{"compound": "gaseous Nb(O)HEt2", "system": "name: diethylhydridooxoniobium", "method": "ωB97X-D3(BJ)", "distance between the niobium and oxygen atoms [Å]": 1.684, "central atom–ligand distance d(Nb–H) [Å]": 1.806, "central atom–ligand distance d(Nb–C) [Å]": 2.153, "angle C-Nb-C [deg]": 93, "C-Nb-H bond angle [deg]": 120, "C-Nb-O bond angle [deg]": 107}